{"formula": "Zr5C2N3", "sg": "R-3m, no. 166", "xc": "r²SCAN", "DOS within ~0.2 eV of EF [states/eV per atom]": 0.238}
{"formula": "TaVS5 (tantalum vanadium sulfide)", "sg": "Pmm2, no. 25", "case": "applied [100]–[010] shear of +2.25%", "xc": "PBE+D3(BJ)", "DOS within ~0.2 eV of EF [states/eV per atom]": 0.269, "strain energy per atom [meV per atom]": 0.731, "stress in shear [GPa]": 0.435}
{"formula": "Si2C", "sg": "P-3m1", "xc": "r²SCAN", "DOS within ~0.2 eV of EF [states/eV per atom]": 0.143}
{"formula": "BaPt5 intermetallic", "sg": "P6/mmm, no. 191", "case": "+1% (11-20) biaxial strain", "xc": "PBEsol", "DOS within ~0.2 eV of EF [states/eV per atom]": 0.632, "strain energy per atom [meV per atom]": 3.575, "average in-plane normal stress (+ tensile, − compressive) [GPa]": 2.861}
{"formula": "ordered Ta0.5Nb0.5Si0.75Ge0.25", "sg": "Pm, no. 6", "case": "+1.5% (001) biaxial strain", "xc": "PBEsol+SOC", "DOS within ~0.2 eV of EF [states/eV per atom]": 0.449}
{"formula": "Hg2O", "sg": "Pn-3m", "xc": "RPBE", "remark": "doubtful", "DOS within ~0.2 eV of EF [states/eV per atom]": 0.446}
{"formula": "ordered LiTa0.5Nb0.5Se3", "sg": "R-3, no. 148", "xc": "PBE", "remark": "doubtful", "DOS within ~0.2 eV of EF [states/eV per atom]": 0.131}
{"formula": "FeCo2NiB4 (iron cobalt nickel boride)", "sg": "Pm, no. 6", "case": "at 16 GPa", "xc": "r²SCAN", "remark": "doubtful", "DOS within ~0.2 eV of EF [states/eV per atom]": 0.255, "spin polarization near EF [%]": -11.98}
{"formula": "TaMoS4 (tantalum molybdenum sulfide)", "sg": "P-6m2, no. 187", "case": "+1% (0001) biaxial strain", "xc": "optB88-vdW", "DOS within ~0.2 eV of EF [states/eV per atom]": 0.402}
{"formula": "Cd2InN (cadmium indium nitride)", "sg": "Cmcm, no. 63", "xc": "PBE", "DOS within ~0.2 eV of EF [states/eV per atom]": 0.261}
{"formula": "Bi2CoNiO6 (bismuth cobalt nickel oxide)", "sg": "P4mm, no. 99", "xc": "rev-vdW-DF2", "DOS within ~0.2 eV of EF [states/eV per atom]": 0.464, "spin polarization near EF [%]": -39.64, "maximum spin magnetic moment on a single atom [Bohr magnetons]": 0.755}
{"formula": "TaWS2Se2", "sg": "P3m1, no. 156", "case": "+2.4% (0001) biaxial strain, out-of-plane dimension fixed", "xc": "r2SCAN+rVV10", "DOS within ~0.2 eV of EF [states/eV per atom]": 0.413}
{"formula": "IrPt2NiSi4 (iridium platinum nickel silicide)", "sg": "Pm, no. 6", "case": "+3% (100) biaxial strain", "xc": "PBEsol", "DOS within ~0.2 eV of EF [states/eV per atom]": 0.294, "strain energy per atom [meV per atom]": 25.90, "average in-plane normal stress (+ tensile, − compressive) [GPa]": 9.153}
{"formula": "digallium tritelluride (Ga2Te3)", "sg": "R-3m, no. 166", "xc": "PBE+D3(BJ)", "DOS within ~0.2 eV of EF [states/eV per atom]": 0.334}
{"formula": "AgInSn", "sg": "P3m1", "xc": "TPSS", "DOS within ~0.2 eV of EF [states/eV per atom]": 0.437, "mean magnitude of the group velocity on the Fermi surface [10⁵ m/s]": 9.711}
{"formula": "CaCoO2", "sg": "P4/mmm", "case": "+2% uniaxial strain along [100], other dimensions held", "xc": "PBEsol", "DOS within ~0.2 eV of EF [states/eV per atom]": 0.734, "mean magnitude of the group velocity on the Fermi surface [10⁵ m/s]": 2.832, "spin polarization near EF [%]": -76.61, "maximum spin magnetic moment on a single atom [Bohr magnetons]": 1.839, "strain energy per atom [meV per atom]": 3.719, "axial stress under uniaxial loading (tensile positive) [GPa]": 5.036}
{"formula": "FeMn2CGa", "sg": "P4/mmm, no. 123", "xc": "PBE", "remark": "doubtful", "DOS within ~0.2 eV of EF [states/eV per atom]": 0.922}
{"formula": "4H-copper", "sg": "P63/mmc, no. 194", "xc": "PBE", "DOS within ~0.2 eV of EF [states/eV per atom]": 0.314}
{"formula": "niobium dioxide (NbO2)", "sg": "I41/amd, no. 141", "xc": "WC", "DOS within ~0.2 eV of EF [states/eV per atom]": 0.258}
{"formula": "ScIn2Sb2As", "sg": "P-6m2", "xc": "r2SCAN+D3(BJ)", "remark": "doubtful", "DOS within ~0.2 eV of EF [states/eV per atom]": 0.055}
{"formula": "tungsten phosphide (WP)", "sg": "P-6m2, no. 187", "xc": "SCAN", "DOS within ~0.2 eV of EF [states/eV per atom]": 0.350, "mean magnitude of the group velocity on the Fermi surface [10⁵ m/s]": 7.250}
{"formula": "molybdenum phosphide (MoP)", "sg": "Cmcm, no. 63", "xc": "PBEsol", "DOS within ~0.2 eV of EF [states/eV per atom]": 0.617, "mean magnitude of the group velocity on the Fermi surface [10⁵ m/s]": 5.007}
{"formula": "La2NiMnS6 (lanthanum nickel manganese sulfide)", "sg": "Fm-3m, no. 225", "case": "at 5 GPa", "xc": "PBE", "DOS within ~0.2 eV of EF [states/eV per atom]": 0.316, "spin polarization near EF [%]": -14.22, "maximum spin magnetic moment on a single atom [Bohr magnetons]": 3.089}
{"formula": "In2BSb3", "sg": "Imm2, no. 44", "case": "+2.4% strain along [001], no Poisson relaxation", "xc": "r2SCAN+D4", "DOS within ~0.2 eV of EF [states/eV per atom]": 0.046}
{"formula": "ordered Zr0.25Ti0.75Si0.5Ge0.5", "sg": "Pm, no. 6", "case": "at 4 GPa", "xc": "r²SCAN", "DOS within ~0.2 eV of EF [states/eV per atom]": 0.376}
{"formula": "TaP", "sg": "P-6m2", "case": "at 2.5 GPa", "xc": "PBEsol", "DOS within ~0.2 eV of EF [states/eV per atom]": 0.145}
{"formula": "MoVS4 (molybdenum vanadium sulfide)", "sg": "P-6m2, no. 187", "xc": "rev-vdW-DF2", "DOS within ~0.2 eV of EF [states/eV per atom]": 0.331, "spin polarization near EF [%]": -34.23, "maximum spin magnetic moment on a single atom [Bohr magnetons]": 0.678}
{"formula": "ordered NiGe0.5Si0.5", "sg": "Pmc21, no. 26", "case": "applied [010]–[001] shear of +6.75%", "xc": "LAK", "DOS within ~0.2 eV of EF [states/eV per atom]": 0.287}
{"formula": "copper(II) oxide (CuO)", "sg": "P42/mmc, no. 131", "case": "at 8 GPa", "xc": "RPBE", "DOS within ~0.2 eV of EF [states/eV per atom]": 0.570, "mean magnitude of the group velocity on the Fermi surface [10⁵ m/s]": 2.894}
{"formula": "CdI2-type platinum diselenide", "case": "uniaxially strained by -1% along [1-100]", "xc": "PBE+D3(BJ)", "DOS within ~0.2 eV of EF [states/eV per atom]": 0.238, "strain energy per atom [meV per atom]": 0.835, "axial stress under uniaxial loading (tensile positive) [GPa]": -1.341}
{"formula": "Al3NPSb", "sg": "P3m1", "xc": "TPSS", "DOS within ~0.2 eV of EF [states/eV per atom]": 0.246}
{"formula": "ordered Hf0.5Zr0.5MoN2", "sg": "Pmm2, no. 25", "xc": "PBE", "DOS within ~0.2 eV of EF [states/eV per atom]": 0.311}